DFT (r2SCAN) gives F on O's site next to Mg on Si's site in alpha-quartz SiO2 (P3221) (net spin 1 μB at charge +2 and 0 μB at charge +1) (remark: it has rearranged away from the named sites; the spin is unsure; one charge would lose its carrier to a band; from an extrapolated curve; such values missed their lab check) a lattice relaxation energy in charge state +2, starting from the relaxed structure of charge state +1 of 1.03 eV and a S (q = +2, from the q = +1 geometry) of 24. HISS gives vanadium incorporated on the titanium sublattice in anatase (TiO2) (net magnetization 1 μB (q = 0), 2 μB (q = -1)) (remark: such values missed their lab check) a lattice relaxation energy in charge state 0, starting from the relaxed structure of charge state -1 of 1.08 eV, a S (q = 0, from the q = -1 geometry) of 17, an effective vibrational quantum ħΩ at charge 0 along the generalized coordinate Q between charge states 0 and -1 of 58 meV, a lattice relaxation energy in charge state -1, starting from the relaxed structure of charge state 0 of 1.20 eV, a S (q = -1, from the q = 0 geometry) of 19 and an effective vibrational quantum ħΩ at charge -1 along the generalized coordinate Q between charge states 0 and -1 of 58 meV.